Computed values

Crystal & Space group & Functional & Relative contribution of polar optical phonons to hole scattering in the pure crystal at 900 K [%] & Best-to-worst-axis S²σ ratio at 900 K from AMSET, at the hole concentration that maximises the best-axis S²σ & AMSET best-axis power factor S²σ at optimal hole doping at 900 K [μW/(cm K²)] & AMSET electrical conductivity at 900 K for a hole concentration of 10¹⁹ cm⁻³ [S/cm] & Hole drift mobility μ computed using AMSET at a carrier density of 10¹⁹ cm⁻³ and 900 K [cm²/(V s)] \\
\hline
chalcopyrite CdSnP2 & I-42d & AMSET without the carriers' screening of phonons (r2SCAN's bands fitted to HSE06's, with spin-orbit coupling) & 88 & 1.1 & 51.9 & 46 & 29 \\